Calculated properties

non-crystalline Si65C17N18 (at.%, mass density 2.502 g cm⁻³) by r2SCAN+rVV10 (remark: a learned potential made the glass) → harmonic specific heat at 100 K 0.225 J/(g K), harmonic specific heat at 150 K 0.397 J/(g K), harmonic specific heat at 200 K 0.539 J/(g K), harmonic specific heat at 250 K 0.651 J/(g K), harmonic specific heat at 300 K 0.738 J/(g K), harmonic specific heat at 400 K 0.855 J/(g K)
non-crystalline (SnO2)0.532(In2O3)0.156(ZrO2)0.312 by r2SCAN+rVV10 (remark: a learned potential made the glass) → harmonic specific heat at 100 K 0.162 J/(g K), harmonic specific heat at 150 K 0.244 J/(g K), harmonic specific heat at 200 K 0.308 J/(g K), harmonic specific heat at 250 K 0.356 J/(g K), harmonic specific heat at 300 K 0.390 J/(g K), harmonic specific heat at 400 K 0.434 J/(g K)
amorphous C71H15Si14 at 2.812 g/cm³ by r2SCAN+rVV10 (remark: a learned potential made the glass; the glass is under strong stress) → harmonic specific heat at 500 K 1.21 J/(g K), harmonic specific heat at 600 K 1.36 J/(g K)
amorphous Al50Si20Hf18La12 oxide by r2SCAN+rVV10 (remark: a learned potential made the glass) → harmonic specific heat at 500 K 0.595 J/(g K), harmonic specific heat at 600 K 0.624 J/(g K)
amorphous Si50B35P15 oxide by r2SCAN+rVV10 (remark: a learned potential made the glass) → harmonic specific heat at 100 K 0.279 J/(g K), harmonic specific heat at 150 K 0.428 J/(g K), harmonic specific heat at 200 K 0.557 J/(g K), harmonic specific heat at 250 K 0.669 J/(g K), harmonic specific heat at 300 K 0.766 J/(g K), harmonic specific heat at 400 K 0.919 J/(g K)
non-crystalline As12Se88 by r2SCAN+rVV10 (remark: a learned potential made the glass) → harmonic specific heat at 500 K 0.312 J/(g K), harmonic specific heat at 600 K 0.314 J/(g K)
a-Co45Fe29Ta5B21 by r²SCAN (remark: a learned potential made the glass) → harmonic specific heat at 100 K 0.205 J/(g K), harmonic specific heat at 150 K 0.291 J/(g K), harmonic specific heat at 200 K 0.343 J/(g K), harmonic specific heat at 250 K 0.375 J/(g K), harmonic specific heat at 300 K 0.397 J/(g K), harmonic specific heat at 400 K 0.422 J/(g K)
non-crystalline (Al2O3)0.613(ZrO2)0.29(SiO2)0.097 by r2SCAN+rVV10 (remark: a learned potential made the glass) → harmonic specific heat at 100 K 0.205 J/(g K), harmonic specific heat at 150 K 0.352 J/(g K), harmonic specific heat at 200 K 0.481 J/(g K), harmonic specific heat at 250 K 0.586 J/(g K), harmonic specific heat at 300 K 0.668 J/(g K), harmonic specific heat at 400 K 0.781 J/(g K)